Compound	Space group	System	Functional	Remark	Result
CrTaNbC3	Amm2, #38	ferromagnetic configuration	PBEsol	doubtful	electronic density of states near the Fermi level (within about 0.4 eV) 0.457 states/eV per atom; spin polarization ratio near the Fermi energy 24.05 %
Hf2Si4C5	R-3m, #166	in the Ta2Si4C5 lattice	r2SCAN	-	electronic density of states near the Fermi level (within about 0.4 eV) 0.178 states/eV per atom